Computed values

the study of a defect in HSE06 (in r2SCAN's lattice) run on cubic ordered In0.25Al0.75P (space group P-43m, cubic), silicon incorporated on the phosphorus sublattice finished: depth of the defect donor level from the conduction band edge (HSE06 hybrid functional) = 2.21 eV, defect acceptor ionization energy E_A − E_V calculated with HSE06 = 0.72 eV, HSE06 energy separation between the deepest defect level and the nearest band edge = 0.72 eV
the study of a defect in HSE06 (with r2SCAN's lattice and size correction) run on monoclinic Li2BeSiO4 (space group Pc, monoclinic), vacant oxygen site finished: depth of the defect donor level from the conduction band edge (HSE06 hybrid functional) = 4.51 eV, defect acceptor ionization energy E_A − E_V calculated with HSE06 = 7.77 eV, HSE06 energy separation between the deepest defect level and the nearest band edge = 3.54 eV